DFT results

Within r²SCAN+rVV10, the reaction Hf(NEtMe)4 → C12H31HfN4* + H* (by C-H scission; Hf(NEtMe)4 = tetrakis(ethylmethylamido)hafnium) at a full inhibitor layer of ethanol (bound by EtOH → C2H5O* + ½ H2; 5.7 per nm²), less one molecule per cell, on clean Ru(0001) (1.57 nm² of surface per supercell) is found to have a partial charge of the reacting Ru atom at the transition state from Bader analysis of 0.11 e, a partial charge of the reacting C atom at the transition state from Bader analysis of -0.18 e and a partial charge of the reacting H atom at the transition state from Bader analysis of -0.06 e.